SrAlIO6 (P-31c); DFT (r2SCAN); Al quadrupolar coupling constant CQ (absolute value) 1.58 MHz; highest NQR transition frequency for Al 0.474 MHz; electric field gradient Vzz at I 1.29 ×10²¹ V/m²; EFG asymmetry parameter η at the I site 0.00; I quadrupolar coupling constant CQ (absolute value) 21.5 MHz; highest NQR transition frequency for I 6.45 MHz
ordered Mg0.5Zn0.5RhGa (P-3m1); DFT (r2SCAN); real relative permittivity (n² − k²) at 633 nm -1.5; ε″(633 nm) 11
barium titanium oxide Ba2Ti2O5 (Pmmm); r2SCAN+U; average QTAIM atomic volume of Ba 21.7 Å³; average QTAIM atomic volume of Ti 11.0 Å³; average QTAIM atomic volume of O 12.8 Å³
CuAu5Ga4 (C2/m); DFT (r2SCAN); plasma energy 5.94 eV; vF,rms 8.78 ×10⁵ m/s; resistivity–mean free path product (ρλ) 12.9 ×10⁻¹⁶ Ω m²; minimum plasma frequency 5.57 eV; maximum plasma frequency 6.20 eV; ρ × λ (best axis) 11.5 ×10⁻¹⁶ Ω m²
Y-Sc-Al compound Y2ScAl3 (P4/mmm); DFT (r2SCAN); plasma energy 3.43 eV; vF,rms 4.94 ×10⁵ m/s; resistivity–mean free path product (ρλ) 22.2 ×10⁻¹⁶ Ω m²; minimum plasma frequency 2.99 eV; maximum plasma frequency 3.62 eV; ρ × λ (best axis) 20.2 ×10⁻¹⁶ Ω m²
barium phosphide BaP3 (C2/m); r2SCAN+rVV10 shifted to the HSE06 gap; n (λ = 589 nm, E nearly ⊥ bc) 3.31; refractive index for 589 nm light polarised parallel to the b-axis 3.61; refractive index (589 nm, 5° from c) 3.82
Ac2PH2Cl (P-3m1); DFT (r2SCAN); splitting of the top two valence bands 0.27 eV
vanadium ruthenium nitride V2RuN (P6_3/mmc); DFT (r2SCAN); maximum ρλ over the transport axes 10.7 ×10⁻¹⁶ Ω m²
barium hafnium oxide Ba4Hf3O10 (I4/mmm); DFT (r2SCAN); ab-plane hole mass 3.8 mₑ; m*h,∥c 3.7 mₑ
manganese indium tin iodide MnIn2SnI6 (R3); r2SCAN+U+rVV10; average QTAIM atomic volume of Mn 13.7 Å³; average QTAIM atomic volume of In 34.9 Å³; average QTAIM atomic volume of Sn 24.6 Å³; average QTAIM atomic volume of I 48.4 Å³
lanthanum indium antimonide LaInSb2 (P4/mmm); r2SCAN+rVV10; formation energy from the elements -0.7 eV atom⁻¹
barium promethium indium sulfide Ba2PmInS5 (Cmc2_1); r2SCAN+rVV10 (remark: 4f levels left out); energy above the ground-state hull 8 meV per atom; theoretical density 4.74 g/cc